Computed values

| Compound | System | Functional | Remark | Result |
|---|---|---|---|---|
| perovskite SrTiO3 with 1 Ca for Sr and 1 Hf for Ti in 8 formula units | one quasi-random cell, stress-free, space group P1, pseudocubic axes a ≤ b ≤ c | DFT-PBEsol | the same calculation in r2SCAN+rVV10 missed its lab check; the perovskite cell's tilts and polarity may come from its cation order; the cell is polar, so this may be a frozen ferroelectric's response; omits the quantum motion that keeps real SrTiO3 non-polar | frequency of the soft mode polarized along a 186 cm⁻¹; b-axis soft-mode frequency 48 cm⁻¹; frequency of the soft mode polarized along c 74 cm⁻¹; ratio of the soft-mode dielectric strength to the ionic permittivity along a 0.12; soft-mode fraction of the ionic dielectric constant along b 0.10; ratio of the soft-mode dielectric strength to the ionic permittivity along c 0.10 |
| amorphous multicomponent oxide with In, Ga and Zn cations in a mole ratio of 2:1:3 | O atom (bonded to 1 In, 1 Ga and 2 Zn; 2.65 Å from the defect) at an O vacancy holding one H (charge -1; as H on metal; the missing O was bonded to 1 In and 3 Zn; nearest metals In at 1.6 Å, Zn at 2.0 Å, Zn at 2.0 Å, Zn at 2.2 Å and Zn at 3.1 Å) | DFT-r2SCAN | such values missed their lab check; a learned potential made the glass; it may ionize in a larger cell; metals trap two of the electrons, and in HSE06 such forms are almost never as stable as charge +1; the sign means little, as η is near 1 | nuclear quadrupole coupling constant C_Q of ¹⁷O 3.01 MHz; asymmetry η_Q of the quadrupole coupling tensor 0.94 |
| the reaction HN(CH3)2* → N(CH3)2* + H* on Al-terminated Ni2Al3(10-11) | - | r2SCAN+rVV10//rev-vdW-DF2 | the same calculation in rev-vdW-DF2 missed its lab check | barrier height from the adsorbed reactant to the transition state 0.91 eV; transition-state level on the energy profile, with the gas-phase reactant as zero -0.52 eV |
| amorphous multicomponent oxide with In, Ga and Zn cations in a mole ratio of 5:1:6 | In atom (bonded to 6 O at 2.08 to 2.37 Å), defect-free, quenched sample 7 | r2SCAN with semicore states | such values missed their lab check, which had only other elements; a learned potential made the glass | ¹¹⁵In NQCC (C_Q) 269 MHz |
| the aqueous cleavage of the Ti-O bond of Ti(OH)3-OTi(OH)3 (a cluster model of TiO2) by acid hydrolysis with H3O⁺ | 2 further explicit waters, etchant at 1 mol/L, hydrolysis | ωB97M-V/C-PCM//B3LYP-D4 | this method missed its lab check; the metal has fewer neighbors than in many solids, so may react far more easily than its film; the metal may hold too few waters; ωB97M-V's barriers on metals are below measured ones; forms with a further bridge, which can be much lower, were left out | effective activation Gibbs energy at 25 °C (maximum rise above the lowest preceding minimum, reactants included) 34.9 kJ/mol; decadic logarithm of the Eyring–Polanyi rate per bond in s⁻¹ at 25 °C with etchant at 1 mol dm⁻³ 6.7 |
| bare Al(111) | band of the Al-F stretch of F bonded to two Al (one mode per cell) at the reacting site after the step MoF6 → MoF5* + F*, 1.1 nm² cell | r2SCAN+rVV10 | such values missed their lab check in r2SCAN+rVV10; the product may have lower forms | harmonic wavenumber 480 cm⁻¹ |
| Al2SiO5/GaN(0001) stack | N atom (bonded to 1 Si at 1.78 Å and 3 Ga at 2.00 to 2.01 Å; bonded to the added Si; 1.5 Å into the GaN from the interface at the Ga face (0001) of GaN) at a Ga dangling bond (backed by three N) with Si in place of the Ga (charge +1; spin moment 1 μB; 1.0 Å into the GaN from the interface at the Ga face (0001) of GaN) in a stack | r2SCAN ΔSCF on HSE06 geometries | atoms' shifts narrowly missed their lab check; one small model of the interface; the mean of any spin-split line | N 1s core-level shift relative to the same atom in the defect-free structure 1.00 eV |
| unmodified copper (100) | ordered monolayer of the sulfonic acid C4H10O3S (R-SO3H → RSO3* + ½ H2, R = butyl), 5.26 molecules per nm², 2 per cell | optB88-vdW on rev-vdW-DF2 geometries | this kind of calculation missed its lab check; such changes were mostly too negative; noisy by about 0.05 eV | work function change upon coating -0.52 eV |
| β-Si3N4(0001) with 6.0 Si-H and 6.0 NH per nm² | etch step (*N)2(*NH)SiH + HF(g) → (*N)2(*NH)SiF + H2(g) (HF replacing H), 1.50 nm² cell | HSE06-D3(BJ)//r2SCAN+rVV10 with a ωB97M-V cluster correction | not checked against measurements | adsorption energy of the pre-reaction complex (negative if exothermic) -0.46 eV; energy of reaction for infinitely separated reactants and products -1.52 eV; reaction energy from separated reactants to adsorbed products -1.60 eV; desorption energy E_des of the volatile product 0.08 eV |
| amorphous In-Ga-Zn oxide (In:Ga:Zn = 4:1:1) | Ga atom (bonded to 5 O; 2.38 Å from the defect) at an O vacancy holding two H (charge +2; as one H on metal and a hydroxyl; the missing O was bonded to 3 In; nearest metals In at 2.1 Å, In at 2.1 Å, In at 2.2 Å, In at 3.0 Å and In at 3.5 Å) | LAK on r2SCAN geometries | such values missed their lab check; a learned potential made the glass; the structure isn't a minimum in HSE06 | C_Q (e²qQ/h) of ⁷¹Ga 12.6 MHz |
| bare tetragonal SrTiO3(001), SrO-ended | ordered monolayer of the phosphonic acid C4H11O3P (R-PO(OH)2 → RPO3H* + H*, R = butyl, H* on a surface anion), 4.95 molecules per nm², 3 per cell | BEEF-vdW on rev-vdW-DF2 geometries | not checked against measurements | reaction energy per molecule relative to the uncoated surface and gas-phase molecules (negative = favorable) -2.46 eV |
| BN | recoiling B atom, hexagonal BN structure, bonded to 3 N, 192-atom cell at 0 K, at r2SCAN+rVV10's lattice, kicked along [-0.46 -0.54 1 -0.4], 46° from pointing at a bonded neighbour, on a line that passes 1.0 Å from the N atom 1.0 Å ahead, one trajectory after a recoil of 24.8 eV | DFT-r2SCAN | not checked against measurements | stored energy of the relaxed damage 13.16 eV |